Computed values

r2SCAN+rVV10 shifted to the HSE06 gap predicts that IrSbXeF$_{12}$ (Cc) has a refractive index n (λ → ∞) of 1.65, an electronic part of the relative permittivity (ε$_{el}$) of 2.71, an index of refraction at 589 nm of 1.68, an optical birefringence (λ → ∞) of 0.154, a Δn(589 nm) of 0.173 and a photon energy hν at the 1 per micron onset of direct absorption of 3.14 eV.